Simulation summary

At the PBEsol+DMFT level, hexagonal Zr3Ti3Sn2Si (space group No. 189) shows a max. long-lived d moment (PM state) of 0.142 Bohr magnetons, an instantaneous d-shell moment (maximum over sites) of 1.641 Bohr magnetons and a mass enhancement factor of 1.119. According to PBEsol+DMFT, orthorhombic MgY2Co2 (space group No. 71) (at p = 1.5 GPa) has a max. long-lived d moment (PM state) of 0.158 Bohr magnetons, an instantaneous d-shell moment (maximum over sites) of 1.413 Bohr magnetons and a mass enhancement factor of 1.273. According to PBEsol+DMFT, cubic YNi4In (space group No. 216) has a max. long-lived d moment (PM state) of 0.092 Bohr magnetons, an instantaneous d-shell moment (maximum over sites) of 1.012 Bohr magnetons and a mass enhancement factor of 1.490. According to PBEsol+DMFT, Ni7Ag (space group Fm-3m) (on the lattice of Pd7Ag) has a max. long-lived d moment (PM state) of 0.678 Bohr magnetons, an instantaneous d-shell moment (maximum over sites) of 1.051 Bohr magnetons and a mass enhancement factor of 5.764. At the PBEsol+DMFT level, hexagonal MgCoMn3O8 (space group No. 186) (remark: not the ground state) shows a max. long-lived d moment (PM state) of 2.939 Bohr magnetons and an instantaneous d-shell moment (maximum over sites) of 3.132 Bohr magnetons. According to PBEsol+DMFT, orthorhombic VSe (vanadium monoselenide) (space group No. 62) has a max. long-lived d moment (PM state) of 0.303 Bohr magnetons, an instantaneous d-shell moment (maximum over sites) of 1.891 Bohr magnetons and a mass enhancement factor of 1.412. According to PBEsol+DMFT, W2Co (space group Fmmm) has a max. long-lived d moment (PM state) of 0.178 Bohr magnetons, an instantaneous d-shell moment (maximum over sites) of 1.458 Bohr magnetons and a mass enhancement factor of 1.254. At the PBEsol+DMFT level, tetragonal YTi2Mn3 (space group No. 123) (with the lattice vectors of YTi2Ru3) shows a max. long-lived d moment (PM state) of 2.007 Bohr magnetons and an instantaneous d-shell moment (maximum over sites) of 2.709 Bohr magnetons.